Computed values

Sc2Ag3 [I4/mmm] by LDA => electronic density of states near the Fermi level (within about 0.2 eV) 0.713 states/eV per atom
Y6C2NTe3, slab model of the (010) surface, thickness ≈ 11 Å, indexed as {11-20} in the underlying hexagonal cell, Se substituted for the outermost Te by HSE06 => electronic density of states near the Fermi level (within about 0.2 eV) 0.369 states/eV per atom
tetragonal InPtMg(1 0 0) slab [I4mm, no. 107], film thickness 5.2 Å by PBEsol => electronic density of states near the Fermi level (within about 0.2 eV) 0.420 states/eV per atom
hexagonal SnIn(11-20) slab [P-6m2, no. 187], film thickness 14.6 Å by r2SCAN => electronic density of states near the Fermi level (within about 0.2 eV) 0.507 states/eV per atom
tetragonal MnKTe2(1 0 0) slab [I-4m2, no. 119], film thickness 8.5 Å by PBEsol => electronic density of states near the Fermi level (within about 0.2 eV) 0.322 states/eV per atom, spin polarization ratio near the Fermi energy 67.87 %, largest single-site spin moment (m_max) 3.878 μ_B
HfPd3 [R-3m], (0001) surface, 11.5 Å film by TM => electronic density of states near the Fermi level (within about 0.2 eV) 0.257 states/eV per atom
tetragonal RuTi3(1 1 0) slab [P4/mmm, no. 123], film thickness 8.6 Å by r2SCAN+SOC => electronic density of states near the Fermi level (within about 0.2 eV) 0.856 states/eV per atom
tetragonal Sn3AlCa4(1 0 1) slab [I4/mcm, no. 140], film thickness 5.3 Å by r2SCAN => electronic density of states near the Fermi level (within about 0.2 eV) 0.628 states/eV per atom
monoclinic GeSiC(0 1 0) slab [Cm, no. 8], film thickness 5.0 Å by PBEsol => electronic density of states near the Fermi level (within about 0.2 eV) 0.409 states/eV per atom
monoclinic Sn6AsTe3S2(0 1 0) slab [C2/m, no. 12], film thickness 6.4 Å by r2SCAN+SOC => electronic density of states near the Fermi level (within about 0.2 eV) 0.261 states/eV per atom
Zr2TaGe6 [C222], (001) surface, 13.9 Å film by r2SCAN => electronic density of states near the Fermi level (within about 0.2 eV) 0.452 states/eV per atom
monoclinic VZr2N2 [C2/m, no. 12] by PBEsol => electronic density of states near the Fermi level (within about 0.2 eV) 0.406 states/eV per atom, G_VRH 131.5 GPa, Young's modulus E in the Hill approximation 328.0 GPa, νH 0.247, longitudinal wave velocity of the polycrystalline aggregate 7.555 km s⁻¹, polycrystalline transverse sound velocity 4.377 km s⁻¹
SrCu2Si2 [I4/mmm] by r2SCAN+D3(BJ)-ATM+SOC => electronic density of states near the Fermi level (within about 0.2 eV) 0.307 states/eV per atom
monoclinic AlZnMg3(1 1 0) slab [C2/m, no. 12], film thickness 8.4 Å by PBEsol => electronic density of states near the Fermi level (within about 0.2 eV) 0.471 states/eV per atom
hexagonal InRhLa(10-10) slab [P-62m, no. 189], film thickness 6.5 Å by r2SCAN => electronic density of states near the Fermi level (within about 0.2 eV) 0.640 states/eV per atom
tetragonal MoW4Ta3(1 1 0) slab [P4/mmm, no. 123], film thickness 9.0 Å by r2SCAN+SOC (remark: doubtful) => electronic density of states near the Fermi level (within about 0.2 eV) 0.652 states/eV per atom
tetragonal RuTaZr [I4mm, no. 107] by PBEsol => electronic density of states near the Fermi level (within about 0.2 eV) 0.397 states/eV per atom, mean magnitude of the group velocity on the Fermi surface 5.822 10⁵ m/s, G_VRH 93.03 GPa, Young's modulus E in the Hill approximation 241.5 GPa, C11 353.8 GPa, C12 128.7 GPa
monoclinic Zr6N5(1 1 0) slab [C2/m, no. 12], film thickness 13.9 Å by vdW-DF-C09 => electronic density of states near the Fermi level (within about 0.2 eV) 0.457 states/eV per atom
rhombohedral Cu4ScP2(11-20) slab [R-3m, no. 166], film thickness 7.8 Å by r2SCAN => electronic density of states near the Fermi level (within about 0.2 eV) 0.202 states/eV per atom
hexagonal Ni3Sc2Si(10-10) slab [P63/mmc, no. 194], film thickness 12.8 Å by r2SCAN => electronic density of states near the Fermi level (within about 0.2 eV) 0.696 states/eV per atom
Mn2FeGa [F-43m] by r2SCAN => electronic density of states near the Fermi level (within about 0.2 eV) 0.585 states/eV per atom, mean magnitude of the group velocity on the Fermi surface 2.158 10⁵ m/s, spin polarization ratio near the Fermi energy 53.97 %, largest single-site spin moment (m_max) 3.124 μ_B
Rh2AgSn4 [R-3m], (10-11) surface, 3.6 Å film by HSE06 => electronic density of states near the Fermi level (within about 0.2 eV) 0.503 states/eV per atom
orthorhombic Al6Cu5Ni(0 1 0) slab [Cmmm, no. 65], film thickness 6.2 Å by HSE06 => electronic density of states near the Fermi level (within about 0.2 eV) 0.246 states/eV per atom
tetragonal CuMgBa(1 0 0) slab [P4/nmm, no. 129], film thickness 6.5 Å by PBEsol => electronic density of states near the Fermi level (within about 0.2 eV) 1.100 states/eV per atom
rock-salt ZrN(0 0 1) slab [Fm-3m, no. 225], film thickness 9.1 Å by r2SCAN => electronic density of states near the Fermi level (within about 0.2 eV) 0.420 states/eV per atom
Ca6O5F [C2/m], (010) surface, 15.2 Å film by HSE06 => electronic density of states near the Fermi level (within about 0.2 eV) 0.091 states/eV per atom
NbRu5Al4 [P4/mmm] by r2SCAN+SOC => electronic density of states near the Fermi level (within about 0.2 eV) 0.569 states/eV per atom
hexagonal HfN [P63/mmc, no. 194] by r2SCAN+SOC => electronic density of states near the Fermi level (within about 0.2 eV) 0.118 states/eV per atom
orthorhombic InY2N(1 1 0) slab [Cmcm, no. 63], film thickness 10.3 Å by mBEEF => electronic density of states near the Fermi level (within about 0.2 eV) 0.644 states/eV per atom
hexagonal TiPo(10-10) slab [P63/mmc, no. 194], film thickness 6.5 Å by PBEsol => electronic density of states near the Fermi level (within about 0.2 eV) 1.012 states/eV per atom
Hf2Cu2Ga [P4/mbm], (101) surface, 13.2 Å film by r2SCAN+SOC => electronic density of states near the Fermi level (within about 0.2 eV) 0.613 states/eV per atom
hexagonal AuYSi(11-20) slab [P-6m2, no. 187], film thickness 4.3 Å by HSE06 => electronic density of states near the Fermi level (within about 0.2 eV) 0.591 states/eV per atom